DD-r2SCAN run on β-gallium oxide (C2/m), N–vacancy complex (N_O–V_Ga), lowest-energy structure taken separately for each charge (remark: its two charges lie on unlike sites or axes; not checked against measurements) finished: E(+4/+3) - E_VBM = 2.18 eV, rate of change with pressure of ET − EV for the (+4/+3) level = -30 meV/GPa, d[EC − ε(+4/+3)]/dP = 75 meV/GPa
LAK on r2SCAN geometries run on amorphous InGaZnO4 (cooled at 3 K/ps), In atom (bonded to 5 O; 3.94 Å from the defect) at interstitial H (charge +1; as a hydroxyl; nearest metals Zn at 2.4 Å, Zn at 2.4 Å, In at 2.5 Å, Ga at 2.6 Å and Ga at 2.9 Å) (remark: such values missed their lab check, which had only other elements; a learned potential made the glass; includes a lasting rearrangement of the glass) finished: ¹¹⁵In quadrupolar coupling constant C_Q = -146 MHz
r2SCAN+rVV10 run on N atom adsorbed on bare GaN(10-10), areal density of adsorbates: 1.01 nm⁻² (remark: at best metastable, as a reacted form is lower in r2SCAN+rVV10; a bond of the surface opens) finished: shortest interfacial N-Ga bond, adsorbate N to substrate Ga = 1.95 Å, shortest interfacial N–N bond (adsorbate–surface) = 1.28 Å
r2SCAN+rVV10 run on α-cristobalite SiO2(101) with 2.4 OSiMe3 and 2.4 OH per nm², band of the O-H stretch of weakly hydrogen-bonded OH bonded to Si (one mode per cell), 1.6 nm² cell (remark: such values missed their lab check in r2SCAN+rVV10; one of several forms of this termination) finished: harmonic frequency ω = 3794 1/cm, harmonic frequency of the deuterated isotopologue (D replacing H) = 2763 1/cm
r2SCAN run on N on O's site in amorphous In-Ga-Zn oxide (In:Ga:Zn = 1:1:2), charge -1, as a nitride ion, with N bonded to Zn at 1.88 Å, Zn at 1.92 Å, Zn at 2.02 Å, In at 2.14 Å (remark: a learned potential made the glass) finished: highest defect-mode frequency in the harmonic, fixed-host approximation = 635 1/cm, Bader charge on that N atom = -1.51 e
r2SCAN on r2SCAN+rVV10 geometries run on Ru(0001), with a quarter layer of O in hcp hollows (2×2), Cl atom (bonded to 3 Ru of the surface) of reacted SOCl2 (split into OS (on Ru) and 2 × Cl (on Ru)), coverage 0.99 per nm² (remark: other products may be lower) finished: ground-state Bader charge of Cl = -0.40 e, net Bader charge of the core-ionized chlorine atom, core-hole charge included = 0.01 e, increase in the adsorbate's Bader electron population with the core hole (an overestimate of the charge transfer) = 0.64
r2SCAN-D4/SMD//B3LYP-D4 run on the aqueous cleavage of the P-O bond of PO(OH)2-OSi(OH)3 (a cluster model of phosphosilicate glass) by HF, 3 further explicit waters, etchant at 1 mol/L, associative path (remark: this method missed its lab check; the change with temperature is unreliable) finished: log10 of the reaction rate per bond in 1/s from the Eyring equation at 80 °C with 1 M etchant = -2.6
PBE0-D3(BJ)//ωB97X-D3(BJ) run on the gas-phase dissociative ionization e⁻ + Al(MeCp) → Al + MeCp⁺ + 2 e⁻ (remark: not checked against measurements; a ground state's spin is unsure) finished: thermochemical threshold Eth(0 K) = 11.78 eV
rev-vdW-DF2 run on O* on Rh(111) with 6.0 pre-adsorbed CH3C* per nm², surface cell area 1.01 nm² finished: net Bader charge of the adsorbate = -0.77 e, work-function difference between the surface with and without the adsorbate = 0.05 eV, highest harmonic wavenumber of the adsorbate = 489 1/cm
a collision-limit estimate on ωB97M(2)//PBE0-D3(BJ) run on gas-phase reaction CH2 → CH + H (remark: not checked against measurements) finished: upper-limit estimate of log10(k∞ / s⁻¹) at T = 200 °C = -31.2, upper-limit estimate of log10(k∞ / s⁻¹) at T = 300 °C = -22.9, upper-limit estimate of log10(k∞ / s⁻¹) at T = 400 °C = -17.1
ωB97M-V//ωB97X-D3(BJ) run on gas-phase CO⁺ formation via e⁻ + W(CO)4(PH3) → W(CO)3(PH3) + CO⁺ + 2e⁻ (remark: not checked against measurements) finished: thermochemical threshold Eth(0 K) = 16.07 eV
LAK on r2SCAN geometries run on amorphous In-Ga-Zn oxide (In:Ga:Zn = 3:1:2), Zn atom (neighbours O at 1.98, 2.00, 2.09 and 2.33 Å; H at 1.67 Å; nearest metal Ga at 2.99 Å; 1.67 Å from the defect) at an O vacancy holding one H (charge -1; as H on metal; the missing O was bonded to 2 In, 1 Ga and 1 Zn; nearest metals Ga at 1.9 Å, Zn at 1.9 Å, In at 2.1 Å, In at 2.3 Å and In at 3.7 Å) (remark: such values missed their lab check; a learned potential made the glass; metals trap two of the electrons, and in HSE06 such forms are almost never as stable as charge +1) finished: C_Q(⁶⁷Zn) = 20.6 MHz, quadrupole asymmetry parameter η = 0.59
r2SCAN on r2SCAN+rVV10 geometries run on hydrogenated amorphous silicon carbonitride (SiCN:H) with 39% H (modelled as Si36N22C28H54), reaction Si-N + H2O → Si-OH + H-N of one molecule with one Si-N bond, lowest found in a search over such bonds (remark: the same calculation in r2SCAN+rVV10 missed its lab check on reaction energies; the glass is a bond-switching model) finished: reaction energy relative to the gas-phase molecule and the pristine glass (negative = exothermic) = -1.59 eV
HSE06 on r2SCAN+rVV10 geometries run on a 4-layer stack of MoS2 in AbA BcB CaC AbA stacking, sites lettered from the bottom, anions in capitals (remark: not checked against measurements) finished: atom-averaged electrostatic potential of layer 2 minus that of layer 1 (counting from the bottom) = -43.3 mV, atom-averaged electrostatic potential of layer 3 minus that of layer 2 (counting from the bottom) = -51.4 mV, atom-averaged electrostatic potential of layer 4 minus that of layer 3 (counting from the bottom) = -57.1 mV
r2SCAN run on amorphous gallium-zinc oxide (2:1 Ga:Zn), Ga atom (bonded to 4 O and 1 H; to 5 O without the defect; 1.87 Å from the defect) at an O vacancy holding one H (charge +1; as H on metal; the missing O was bonded to 3 Ga; nearest metals Ga at 1.8 Å, Ga at 2.0 Å, Ga at 2.3 Å, Ga at 3.3 Å and Zn at 3.4 Å) (remark: not checked against measurements; a learned potential made the glass; without the cell's charged background, about 0.2 eV higher per unit of positive charge; with the core hole its sign may differ) finished: Ga 1s binding energy shift without final-state effects, relative to the Ga average in the defect-free film = 0.63 eV, initial-state ΔBE(Ga 1s) vs. the same atom without the defect = 0.67 eV
HSE06 on r2SCAN geometries run on amorphous In-Ga-Zn oxide (In:Ga:Zn = 1:3:2), O atom (bonded to 2 Ga and 2 Zn; 3.30 Å from the defect) at an O vacancy holding two H (charge 0; as two H on metals; the missing O was bonded to 2 In and 1 Ga; nearest metals In at 1.8 Å, Ga at 1.8 Å, In at 2.3 Å, Ga at 3.1 Å and Ga at 3.2 Å) (remark: such values missed their lab check; a learned potential made the glass) finished: ¹⁷O quadrupolar coupling constant C_Q = -2.35 MHz
TASK run on O vacancy near the interface in Hf0.5Zr0.5O2/SiO2/Si(001), 1.7 Å into the amorphous SiO2 from interface 3, the second interface of SiO2 with Hf0.5Zr0.5O2, at a site bonded to 2 Si (remark: one site in one model; not converged with the cell's size; the same calculation in HSE06 missed its lab check) finished: effective correlation energy U (negative for negative-U behavior), charge state +1 = -1.95 eV
r2SCAN+rVV10 run on 5-layer WS2 slab with the stacking sequence AbA BcB AbA CaC AcA, bottom-up stacking notation, uppercase anions (remark: not checked against measurements) finished: energy of the valence band top at the Gamma point measured from the vacuum level above = -5.257 eV, share of the VBM partial charge density in layer 1 from the bottom = 10 %, share of the VBM partial charge density in layer 2 from the bottom = 40 %, share of the VBM partial charge density in layer 3 from the bottom = 36 %, share of the VBM partial charge density in layer 4 from the bottom = 13 %, share of the VBM partial charge density in layer 5 from the bottom = 2 %
harmonic transition-state theory on optB88-vdW//rev-vdW-DF2 run on the reaction TiNI3* → TiI3* + N* on N/Ti-terminated TiN(100) (remark: the same calculation in rev-vdW-DF2 missed its lab check on barriers) finished: log10 kf(200 °C) in s⁻¹ = -19.2, log10 kf(300 °C) in s⁻¹ = -13.5, log10 kf(400 °C) in s⁻¹ = -9.4, log10 of the reverse rate coefficient in s⁻¹ per surface site at 300 °C, for unit coverages of the reacting species = 8.7
ωB97M-V//ωB97X-D3(BJ) run on SiH3(OCH2CF3)⁻(g) → SiH2(OCH2CF3)⁻(g) + H(g) (remark: not checked against measurements; the ion is at best metastable) finished: dissociation energy (T = 0 K) = 1.39 eV
r2SCAN + T-matrix and Boltzmann transport run on wurtzite AlN (P63mc), O on N's site, charge -1, O relaxed off the site, no free-carrier scattering, averaged over directions (remark: this method missed its lab check on dopants that give free carriers; the defect's scattering is probably a little low) finished: lattice thermal conductivity at 300 K for a defect concentration of 1 × 10¹⁷ cm⁻³ = 342 W m⁻¹ K⁻¹, 300 K lattice thermal conductivity at a defect density of 1E18 cm-3 = 329 W m⁻¹ K⁻¹, lattice thermal conductivity κl (300 K, 1e19 defects/cm³) = 266 W m⁻¹ K⁻¹, κph (T = 300 K, N_def = 1 × 10²⁰ cm⁻³) = 119 W m⁻¹ K⁻¹, phononic thermal conductivity at 300 K with 1 × 10²¹ defects per cubic centimetre = 30.3 W m⁻¹ K⁻¹
HSE06 run on diamond cubic Si (Fd-3m), interstitial Ca, charge +1, spin 1/2, about C3v symmetry, nucleus: Si with 4 Si at 2.35 to 2.36 Å, 8.07 Å from the atom with the most spin, mean of 6 alike (remark: probably depends on the cell's size) finished: Voronoi spin population of the atom = 0.004 electrons, integrated s spin density inside the atomic PAW sphere = 0.002 electrons
transition-state theory on r2SCAN+rVV10 run on non-crystalline HfO2 with 6.7 surface OH groups per square nanometer, reaction O-H* + Zr(NMe2)4 → O-Zr(NMe2)3* + HNMe2 (Zr(NMe2)4 = tetrakis(dimethylamido)zirconium), 10 Pa gas pressure, 1.19 nm² cell (remark: this method missed its lab check on sticking probabilities; an upper limit; no saddle was found; one patch of a glass that a learned potential made; with estimated vibrations) finished: decadic logarithm of the reaction probability per incident molecule at 250 °C = 0.0
scalar-relativistic Hartree-Fock run on isolated neutral Ge–Pd diatomic system, lowest state found, head-on (180° c.m. scattering), c.m. energies (remark: not checked against measurements) finished: distance of closest approach at 1000 eV = 0.627 Å, distance of closest approach at 3000 eV = 0.4545 Å